Simulation summary

| crystal | symmetry | system | theory | remark | result |
|---|---|---|---|---|---|
| SnMg$_7$ | I4/mmm | (100)-oriented surface, d$_{slab}$ = 11.2 Å | DFT (PBEsol) | - | surface energy 0.8 J/m² |
| CuYS$_2$ | P2$_1$/c | neutral point defect H$_{\mathrm{i}}$, 32-atom supercell | DFT (r2SCAN) | - | net spin moment of the cell 1 μB; largest spin moment on one atom 0.185 μB |
| SrBaNaO$_6$I | F$\bar{4}$3m | - | WC | - | energy of formation -1.8 eV per atom |
| Sn$_2$TaS$_6$ | C2/m | isolated sheet, thickness 1 layer | r2SCAN+D3(BJ) | - | energy of formation -0.7 eV per atom |
| GST124 (GeSb$_2$Te$_4$) | R3m | point defect Cd$_{\mathrm{Sb}}$ (site 1 of 2), 1/8 substitution | hybrid DFT (HSE06) | doubtful: it includes the strain energy of another functional's geometry | substitution energy -0.6 eV |
| VPd3 | - | (111) film, about 11 Å thick, with Zn for the outermost Pd | hybrid DFT (HSE06) | doubtful | work function 4.3 eV |
| CrMo$_8$ | I4/mmm | (100)-oriented surface, d$_{slab}$ = 9.3 Å | DFT (r2SCAN) | - | surface energy 3.3 J/m² |
| TaWSi | P-62m | - | r2SCAN-L | - | computed band gap 0.0 eV |
| RuZr$_5$Sb$_3$ | P6$_3$/mcm | point defect Ge$_{\mathrm{Sb}}$, 1/12 substitution | rev-vdW-DF2 | - | density of states within about 0.4 eV of the Fermi level 0.704 states/eV per atom |
| CaHCl$_2$ | P$\bar{1}$ | point defect Te$_{\mathrm{Cl}}$ (site 1 of 2), 1/20 substitution | DFT (PBEsol) | - | net spin moment of the cell 1 μB |
| AlZnSbTe | R3m | (11$\bar{2}$0)-oriented surface, d$_{slab}$ = 8.7 Å | hybrid DFT (HSE06) | - | mean distance to the nearest neighbour 2.627 Å; distance between the film's outermost nuclei 7.192 Å; shortest distance between two atoms 2.609 Å |
| In$_2$CuAsTe$_2$ | I$\bar{4}$m2 | (100)-oriented surface, d$_{slab}$ = 4.4 Å | hybrid DFT (HSE06) | doubtful: it includes the strain energy of another functional's geometry | surface energy 0.3 J/m² |